DFT results

MnP-type NiSi (Pnma), (100) surface, 5.1 Å film
functional: GGA-PBEsol
density of states within about 0.2 eV of the Fermi level: 0.718 states/eV per atom

ZrAl₃ (zirconium trialuminide) (C2/m), Zr-site Ti, on 1 of 8 sublattice sites
functional: GGA-PBEsol
substitution energy: 0.49 eV

CoMg₂O₄ (Fd3̄m), Mg-site Na, on 1 of 8 sublattice sites
functional: GGA-PBE
lattice constant a: 8.452 Å
mean distance from the doped site to its 6 nearest neighbours: 2.248 Å
change in volume per atom: 1.618 %

Pb3Sn3S5Se (Cm), Li substituting for Sn (next to 4 S and 2 Se), 11.1% Li
functional: r²SCAN
lattice constant a: 13.87 Å
lattice constant b: 4.174 Å
lattice constant c: 11.92 Å
mean distance from the doped site to its 6 nearest neighbours: 2.906 Å
change in volume per atom: -5.245 %